Computed values

compound & space group & case & functional & remark & result \\
\hline
(11$\bar{2}$0)-oriented LiBSe$_2$ surface & P3m1, no. 156 & 7.0 Å thick film & PET-MAD-S 1.6 (machine-learned potential) & - & surface energy σ -0.21 J m⁻² \\
InTaS$_2$Se$_2$ & Pm, no. 6 & two-dimensional crystal, 2L & r²SCAN+rVV10 & doubtful & E$_{vac}$ − E$_{VBM}$ 5.88 eV \\